Within one-shot HSE06 on r²SCAN+rVV10 orbitals and geometries, an unsupported 16-cation-layer slab model of the rutile (P42/mnm) TiO2 (001) surface (without adsorbed species) (remark: not checked against measurements; these methods wrongly put other TiO2 phases below rutile) is found to have a relative energy E_rel (bulk P42/mnm rutile = 0) of 221.1 meV per cation.